Computed values

Pd₂ZrMg (P6₃/mmc) by r2SCAN → polycrystalline transverse sound velocity 2.258 km s⁻¹, θ_D from the mean sound velocity 289.6 K
Hg₂Cd₂SeTe₃ (Ima2) by Stillinger-Weber (force field) → polycrystalline transverse sound velocity 1.614 km s⁻¹, θ_D from the mean sound velocity 168.9 K
CuNiCoNb (Pmmm) by HSEsol → polycrystalline transverse sound velocity 2.181 km s⁻¹, θ_D from the mean sound velocity 322.1 K
PdSe₂ (C2/c) by rVV10 → polycrystalline transverse sound velocity 1.972 km s⁻¹, θ_D from the mean sound velocity 235.4 K
Al₅Cu₃NiRu (P4mm) by PBEsol (remark: doubtful) → polycrystalline transverse sound velocity 3.542 km s⁻¹, θ_D from the mean sound velocity 503.1 K
GaNiInF₆ (P312) by HISS → polycrystalline transverse sound velocity 1.904 km s⁻¹, θ_D from the mean sound velocity 252.0 K
Li₂S (P6₃/mmc) by PBEsol+D3 → polycrystalline transverse sound velocity 3.832 km s⁻¹, θ_D from the mean sound velocity 512.6 K
Co₂MgAsP (Fmm2), ordered variant in Fmm2 by PET-OMat-S (machine-learned potential) → polycrystalline transverse sound velocity 2.716 km s⁻¹, θ_D from the mean sound velocity 375.8 K
Sr₂Ba₂NaB₃N₆ (Fmmm) by PBEsol → polycrystalline transverse sound velocity 2.932 km s⁻¹, θ_D from the mean sound velocity 386.4 K
MnGeN₂ (P6₃/mmc) by r2SCAN → polycrystalline transverse sound velocity 4.480 km s⁻¹, θ_D from the mean sound velocity 671.0 K
Sc2ZrNiCu2Ga3 (Imm2) by SevenNet-0 (machine-learned potential) → polycrystalline transverse sound velocity 1.738 km s⁻¹, θ_D from the mean sound velocity 231.4 K
VMnPd6 (P4/mmm), at 10 GPa by PBEsol → polycrystalline transverse sound velocity 2.961 km s⁻¹, θ_D from the mean sound velocity 414.1 K